DFT results

- amorphous InGaZnO4, O atom (bonded to 1 In, 1 Ga and 2 Zn at 1.97 to 2.16 Å), defect-free, quenched sample 2: r²SCAN with semicore states (remark: such values missed their lab check; a learned potential made the glass) ¹⁷O C_Q 2.57 MHz